Computed values

potassium tetrafluoroferrate(III) (I41/a)
functional: r²SCAN+U
net moment: 0.00 μB/atom